[HSE06] α-Al₂O₃, arsenic incorporated on the aluminum sublattice (AsAl), charge +1, spin 1/2, about C3 symmetry, nucleus: Al with 6 O at 1.83 to 1.98 Å, 3.53 Å from the atom with the most spin, mean of 3 alike (remark: this charge is never the stable one): quadrupole coupling eQVzz/h of ²⁷Al = 2.76 MHz, field-gradient asymmetry η = 0.28, net spin on the atom (in its Voronoi cell) = 0.002 electrons, net d spin on the atom (in its PAW sphere) = 0.001 electrons
[r²SCAN on HSE06 geometries] 2H-AlN, vacancy on the aluminum sublattice (VAl), charge 0, spin 3/2, about C3v symmetry, nucleus: Al with 4 N at 1.86 to 1.89 Å, 1.86 Å from the atom with the most spin, mean of 6 alike: quadrupole coupling eQVzz/h of ²⁷Al = -2.71 MHz, net spin on the atom (in its Voronoi cell) = -0.002 electrons